We ran CCSD(T)//ωB97X-D3(BJ) on the gas-phase dissociative electron attachment e⁻ + TaCl4(OMe) → TaCl4 + OCH3⁻ (remark: not checked against measurements) and found that its thermochemical threshold at 0 K is 2.63 eV.
We ran harmonic transition-state theory on optB88-vdW//rev-vdW-DF2 on *N2O → *N2 + *O on CO*-precovered Ru(0001), 9.8 CO* nm⁻² (supercell area of 1.02 nm²) (remark: the same calculation in rev-vdW-DF2 missed its lab check on clean surfaces' barriers) and found that its base-10 logarithm of the forward reaction rate constant in s⁻¹ at 200 °C is 8.0, its base-10 logarithm of the forward reaction rate constant in s⁻¹ at 300 °C is 8.8, its base-10 logarithm of the forward reaction rate constant in s⁻¹ at 400 °C is 9.3, its log10 of the reverse rate coefficient in s⁻¹ per surface site at 300 °C, for unit coverages of the reacting species is -15.6 and its log10(reaction probability per collision from the gas) at 300 °C, site blocking by the layer ignored is -0.2.
When a silicon vacancy with 3 added hydrogen atoms near the interface of Si4O5N2 on silicon(001) (1.0 angstroms inside the silicon from interface 1) is calculated with hybrid DFT (HSE06) (remark: one site in one model; one charge is only metastable; includes a wider rearrangement of the stack; its depth differs with its charge; this method missed its lab check), the (+3/+2) charge transition level above the Si VBM is -1.23 eV.
We ran PBEsol on HSE06 geometries on a Rh_{Al} center in alpha-Al2O3 (R-3c) (charge -2, spin 1, about C3 symmetry, nucleus: Al with 6 O at 1.78 to 2.00 Å, 3.59 Å from the atom with the most spin, mean of 3 alike) (remark: the isotropic part lacks core polarization) and found that its ²⁷Al isotropic hyperfine coupling constant is 2.31 MHz and its ²⁷Al anisotropic hyperfine constant b (A∥ = a + 2b) is 0.42 MHz.
We ran LAK with a full core hole on r2SCAN geometries on an O atom (neighbours Ga at 1.89 Å (which has 4 O), Ga at 1.90 Å (5 O), In at 2.18 Å (6 O)) in amorphous mixed oxide of indium, gallium and zinc in the atomic proportions 1:4:1 (quenched, defect-free, sample ID 1, 1 eV broadening applied, energy calibrant: measured ZnO peak) (remark: such values missed their lab check; a learned potential made the glass) and found that its X-ray absorption onset E_onset at the O K edge (0.25 Mb criterion) is 532.88 eV, its E_centroid (O K-edge XAS, 528–548 eV) is 538.56 eV, its position of the 1st of 3 absorption peaks at the O K edge is 534.8 eV, its energy of the 2nd of 3 maxima in the oxygen K-edge X-ray absorption spectrum is 537.6 eV and its O K-edge XANES peak position (peak 3 of 3) is 539.0 eV.
We ran optB86b-vdW on r2SCAN geometries on Li migration by the vacancy mechanism in TaN (P-62m) (on Ta's site, paired with a vacancy of Ta) (remark: not checked against measurements; may not be converged with the cell's size; a structure wasn't relaxed in its final electronic state) and found that its Eb(solute–vacancy), with Eb > 0 for attraction is -0.51 eV.
When a nearest-neighbor Mn_{Ga}–Li_{Ga} pair in hexagonal GaN (charge -2, spin 2, about Cs symmetry, nucleus: Mn with 4 N at 1.85 to 2.04 Å, part of the defect and with the most spin) is calculated with DD-PBE0 on HSE06 geometries (remark: transition-metal guests' couplings missed their lab check; the orbital term is left out, and may be large), the isotropic part of the manganese-55 hyperfine interaction is -106 MHz and the axial hyperfine constant b(⁵⁵Mn) (A∥ = A_iso + 2b) is -20.6 MHz.
When an ordered monolayer of C6H6O (R-OH → RO* + ½ H2, R = phenyl) on pristine (110) facet of W (areal density 4.04 nm⁻², 2-molecule supercell) is calculated with r2SCAN+rVV10 on rev-vdW-DF2 geometries (remark: not checked against measurements; a ring has leant over, and binds through its carbons), the SAM formation energy per molecule vs the unfunctionalized surface and gas-phase precursor (negative if exothermic) is -2.43 eV.
We ran HSE06 on r2SCAN geometries on a primary O recoil in HfO2 (monoclinic baddeleyite, a < b < c, β = 99°, 3-fold coordinated by Hf, 192-atom cell at 0 K, recoil about 3° off [-100] and 59° from the nearest bond direction, path passing 1.0 Å from the Hf atom 3.4 Å ahead, single trajectory at 42.8 eV recoil energy) (remark: not checked against measurements; the pseudopotentials are a few % off in the closest collision) and found that its maximum potential energy along the trajectory relative to the perfect crystal is 34.03 eV.
When t-Hf0.25Zr0.75O2:Ga (P42/nmc) with 12.5% Ga on the cation sublattice and 3.12% charge-compensating V_O on the O sublattice (fully relaxed, single Zr21Hf7Ga4O62 SQS) is calculated with DFT (LDA) (remark: not checked against measurements; the tetragonal cell is distorted, and is tetragonal only on average), the orientationally averaged ε∞ is 5.28.
We ran HSE06 ΔSCF on r2SCAN geometries on an In atom (with a share of the trapped electrons; neighbours O at 2.07, 2.12, 2.27 and 2.43 Å; nearest metal Zn at 2.56 Å; 2.67 Å from the defect) at interstitial H (charge -1; as a hydroxyl; nearest metals Zn at 2.4 Å, Zn at 2.5 Å, In at 2.7 Å, In at 2.9 Å and In at 3.0 Å) in amorphous mixed oxide of indium, gallium and zinc in the atomic proportions 2:1:2 (remark: not checked against measurements; a learned potential made the glass; it may ionize in a larger cell; metals trap two of the electrons, and in HSE06 such forms are almost never as stable as charge +1; includes a lasting rearrangement of the glass; without the cell's charged background, about 0.2 eV higher per unit of positive charge) and found that its EB(In 3d) − ⟨EB(In 3d, defect-free film)⟩ is -0.89 eV.
When crystalline silicon (Fd-3m) with 3.9×10²⁰ cm⁻³ of lead impurities occupying 0.781% of the lattice sites (periodic charge-neutral doping, pristine r2SCAN lattice constants, SOC not included) is calculated with LAK on r2SCAN geometries (remark: not checked against measurements), the conduction electron group velocity as a fraction of the undoped band's at the filling level for one electron per dopant atom, corrected for folding by the dopant superlattice is 1, the spectral weight retained by the unfolded CB at the energy that one electron per dopant would fill it to is 98 %, the lead admixture in the conduction band at the level reached if each dopant gave one electron is 1.2 % and the CB weight on replaced host atom (undoped, at EF for n = N_dopant) is 0.8 %.
We ran r2SCAN-D4/SMD//B3LYP-D4 on the attack of OH⁻ on Si(CH2CH2CF3)(CH3)2-OSiH3 (a cluster representing a silylated oxide or low-κ dielectric film) that breaks the Si–O bond in water (plus 3 explicit H2O, etchant conc. 1 M, proceeding associatively) (remark: this method missed its lab check) and found that its ΔG of the reactant complex vs. separated reactants (25 °C) is 30.6 kJ mol⁻¹, its ΔG of TS1 for Si-O bond formation at 25 °C with respect to the separate reactants is 70.1 kJ mol⁻¹, its ΔG of the adduct intermediate with respect to the separate reactants at 25 °C is 65.6 kJ mol⁻¹, its G_rel(TS2) at 25 °C (Si–O bond rupture, isolated reactants = 0) is 70.9 kJ mol⁻¹ and its relative free energy of the product complex (PC) at 25 °C, with the sum of the isolated reactants set to zero is -2.5 kJ mol⁻¹.
We ran LAK on r2SCAN geometries on an O vacancy holding one H (charge 0; as H on metal; the missing O was bonded to 1 In, 1 Ga and 1 Zn; nearest metals Ga at 1.7 Å, Zn at 1.9 Å, In at 2.5 Å, In at 3.7 Å and In at 3.9 Å) in amorphous In-Ga-Zn oxide (In:Ga:Zn = 2:1:1) (remark: not checked against measurements; a learned potential made the glass; it may ionize in a larger cell; this form is never the stable one in HSE06) and found that its standard deviation σ of the entire In, Ga and H hyperfine pattern in ESR is 787.5 mT, its standard deviation of the full EPR spectrum due to In, Ga and H hyperfine splittings excluding the largest-contributing nucleus is 20.7 mT and its normalized participation ratio of the spin density (~170-atom cell) is 0.024.
We ran ωB97M-V/SMD//B3LYP-D4 with 12 explicit outer waters and a learned potential's vibrations on the aqueous conversion of [Ca(C2H4NO2)(OH)(H2O)5] (capped trigonal prismatic, singlet, ligand bound by 1 carboxyl O) to [Ca(C2H4NO2)(OH)(H2O)4] (capped trigonal prismatic, singlet, ligand bound by 1 amine N and 1 carboxyl O) (balanced by liquid water; ligand, in any protonation state: glycinate) (remark: not checked against measurements; unsure by about 10 kJ/mol) and found that its standard free energy change ΔG° at 25 °C is 38.0 kJ mol⁻¹.
We ran PBE0-D3(BJ)//ωB97X-D3(BJ) on the pre-reaction complex for the gas-phase abstraction reaction HfI4 + SiCl3 → HfI3 + SiCl3I (doublet state) (remark: not checked against measurements; strong spin-orbit coupling is left out) and found that its enthalpy relative to the separated reactants at 298 K is -41.2 kJ mol⁻¹.
When a Ga atom (bonded to 4 O; 2.88 Å from the defect) at an O vacancy with one H 3.3 Å away (charge -1; as H on metal; the missing O was bonded to 1 In and 2 Ga; the metals nearest to the vacant site are In at 1.5 Å, Ga at 1.7 Å, Ga at 2.7 Å, Ga at 3.5 Å and In at 3.7 Å) in amorphous In-Ga oxide (In:Ga = 1:1) is calculated with HSE06 on r2SCAN geometries (remark: such values missed their lab check; a learned potential made the glass; metals trap two of the electrons, and in HSE06 such forms are almost never as stable as charge +1), the C_Q(⁷¹Ga) is 32.3 MHz.
We ran HSE06 + transition-state theory with a kT/h prefactor on DB_As (back bonds to two Ga) near the interface between Al2O3 and (001)-oriented GaAs with As termination (0.7 Å into the GaAs from interface 1, the upper As-terminated (001) face of GaAs against Al2O3, total charge -1, reaction: As-H + H in a bond of the channel → bare As + H2) (remark: one path at one site in one model; the bonds that change differ from those named; the H2 is bound to the site; an end point may not be fully relaxed; more than one step, with one saddle converged; not checked against measurements) and found that its log10 of the ZPE-corrected forward rate constant in s⁻¹ at 125 °C is -6.6 and its log10 of the ZPE-corrected forward rate constant in s⁻¹ at 400 °C is 1.6.
When Nb-site Ir impurity at the edge dislocation (b = 1/2⟨111⟩) in Nb (Im-3m) (slip vector 1/2⟨111⟩ on (110), line sense along ⟨112⟩, one defect per 8.0 Å of dislocation length) is calculated with RPBE on PBEsol geometries (remark: the same calculation in r2SCAN missed its lab check in other metals), the defect–dislocation interaction energy, with attraction counted as positive is 0.07 eV.
We ran RPBE//rev-vdW-DF2 on the reaction CH3NHC* → CH2NHC* + H* on Co/Si-terminated CoSi2(110) and found that its intrinsic activation energy of the surface step, from the adsorbed reactant is 1.48 eV.
When Fe on In's site in InAlP2 (P-4m2) is calculated with hybrid DFT (HSE06) (remark: less sure for a partly filled d or f shell; this method missed its lab check), the (0/-) charge transition level above the VBM is 0.74 eV and the (0/-) charge transition level below the CBM is 1.53 eV.
We ran LAK ΔSCF on r2SCAN geometries on a Ga atom (neighbours O at 1.78, 1.87, 1.94 and 1.95 Å; nearest metal Ga at 2.84 Å; 3.63 Å from the defect) at an O vacancy (charge +2; the missing O was bonded to 3 Ga; nearest metals Ga at 2.3 Å, Ga at 2.4 Å, Ga at 2.7 Å, Zn at 2.9 Å and Ga at 3.1 Å) in amorphous gallium-zinc oxide (2:1 Ga:Zn) (remark: not checked against measurements; a learned potential made the glass; includes a lasting rearrangement of the glass; without the cell's charged background, about 0.2 eV higher per unit of positive charge) and found that its EB(Ga 2p) − ⟨EB(Ga 2p, defect-free film)⟩ is 1.11 eV.
We ran G₀W₀@r2SCAN + r2SCAN relaxation energies on a Pt_{i} center in Pb2ZrTiO6 (R3m) (remark: a lower state may be missing; spin-orbit coupling matters here, and is left out; less sure for a partly filled d or f shell; a charge may not be stable; an unsure finite-size correction; the host's gap is unsure; not converged with the cell's size; not checked against measurements) and found that its (5+/4+) charge transition level above the VBM is 0.12 eV.
When one impact of a neutral 5 eV F atom on pristine copper (111) surface (incidence ⊥ surface, two top-layer Cu atoms 0.71 and 1.90 Å off the incident axis, slab T = 0 K, depth from the top host atom (+ below, − above)) is calculated with r2SCAN molecular dynamics (remark: the total energy wasn't well conserved; one trajectory, not a mean), the projectile kinetic energy Ek at time 44.3 fs is 4.64 eV, the projectile kinetic energy Ek at time 53.5 fs is 4.45 eV, the projectile kinetic energy Ek at time 159.4 fs is 1.90 eV, the projectile kinetic energy Ek at time 336.9 fs is 1.85 eV, the projectile kinetic energy Ek at time 482.2 fs is 1.35 eV and the projectile kinetic energy Ek at time 686.2 fs is 0.62 eV.